Simulation summary

Compound, Space group, System, Theory, Remark, Work function [eV]
orthorhombic RhPtGe2, Pmn21, "(010)-oriented surface, 11.1 Å film", r2SCAN, -, 4.80
rhombohedral CaYTeSe, R3m, "(11-20)-oriented surface, 6.3 Å film", LDA, -, 3.15
PtAu5Ag4, P4/mmm, "(101) surface, 11.3 Å film", PBEsol, -, 4.78
SrIrNiZn, -, "slab model of the (11-20) surface, about 8 Å thick, with Pt for the outermost Ir", vdW-DF2, -, 3.41
orthorhombic Cs2ZnSi, Cmcm, "(010)-oriented surface, 15.5 Å film", r2SCAN, -, 2.08
Ni5Ge, -, "slab model of the (100) surface, about 11 Å thick, with Pd for the outermost Ni", r2SCAN, doubtful, 4.55
monoclinic Ti3Se4, C2/m, "(010)-oriented surface, 6.9 Å film", r2SCAN, -, 4.84
tetragonal Ti5Te4, I4/m, "(101)-oriented surface, 6.9 Å film", r2SCAN, -, 3.71
rhombohedral Mg3La2Zn3, R3m, "(11-20)-oriented surface, 10.0 Å film", HSE06, -, 3.39
orthorhombic MnFe5Co2, Cmm2, "(010)-oriented surface, 7.9 Å film", PBEsol, doubtful, 4.98
tetragonal TaRh2Al, P4/mmm, "(110)-oriented surface, 6.1 Å film", HSE06, -, 4.67
trigonal TaMo5, P-3m1, "(10-10)-oriented surface, 15.5 Å film", HSE06, -, 4.01
CuGa2Te4, I-42m, "(101) surface, 10.3 Å film", HSE06, -, 5.52
Hf2N, Pnnm, "(001) surface, 9.6 Å film", optB88-vdW, -, 3.49
tetragonal Mg2Au3Bi, P4/mmm, "(101)-oriented surface, 12.7 Å film", optB88-vdW, -, 4.09
tetragonal MgSc2Sn2, P4/mbm, "(100)-oriented surface, 3.7 Å film", r2SCAN, -, 3.84
ScGe, Pnma, "(001) surface, 5.4 Å film", PBEsol, -, 3.67
orthorhombic NbAu, Cmme, "(100)-oriented surface, 3.6 Å film", r²SCAN+D3(BJ), -, 4.26
tetragonal Ru4FeGa5, P4/mmm, "(110)-oriented surface, 8.4 Å film", HSE03, doubtful, 4.74
La5P4As, -, "slab model of the (001) surface, about 11 Å thick ({110} on the underlying cubic axes), with Nd for the outermost La", r2SCAN, -, 3.53
orthorhombic Ba3Au, Cmcm, "(110)-oriented surface, 8.4 Å film", PBEsol, -, 2.39
tetragonal ZrSiTe (zirconium silicon telluride), P4/nmm, "ultrathin sheet, 2 layers", r²SCAN+D3(BJ), doubtful, 4.84
tetragonal TiRhPtZn, I-4m2, "(100)-oriented surface, 10.0 Å film", r²SCAN+SOC, -, 4.60
cubic MgAuIn, F-43m, "(110)-oriented surface, 4.5 Å film", HSE06, -, 3.88